Calculations on Rh(CH2CHCH2)(CO)2* → Rh(CO)2* + CH2CHCH2* on CO/Rh(111) (CO precoverage = 7.9 nm⁻²) (1.01 nm² cell) with harmonic transition-state theory on rev-vdW-DF2 (remark: this method missed its lab check on clean surfaces' barriers; the barrier may be too high, as the path starts above the reactants' lowest state; the layer rearranges into a higher form than its reference, and a lower one may exist; a lower path may have been missed; may be too fast, as any rise to the separated fragments isn't counted) yield a log10 of the forward rate constant in s⁻¹ (200 °C) of -7.5, a log10 of the forward rate constant in s⁻¹ (300 °C) of -3.3, a log10 of the forward rate constant in s⁻¹ (400 °C) of -0.4 and a log10 of the reaction probability per collision from the gas (300 °C, if the layer doesn't block it) of -4.9.

With harmonic transition-state theory on optB88-vdW//rev-vdW-DF2, we obtain for the elementary step CH3CH(CH3)OH* ⟶ CH3CH(CH2)OH* + H* on a Ru(0001) surface precovered with trimethylenemethane, C(CH2)3, at 2.9 nm⁻² (1.02 nm² cell, tmm: trimethylenemethane) (remark: the same calculation in rev-vdW-DF2 missed its lab check on clean surfaces' barriers; may be too fast, as any rise to the separated fragments isn't counted) a log10 of the forward rate constant in s⁻¹ (200 °C) of -3.9, a log10 of the forward rate constant in s⁻¹ (300 °C) of -1.4, a log10 of the forward rate constant in s⁻¹ (400 °C) of 0.4 and a log10 of the reaction probability per collision from the gas (300 °C, if the layer doesn't block it) of -13.3.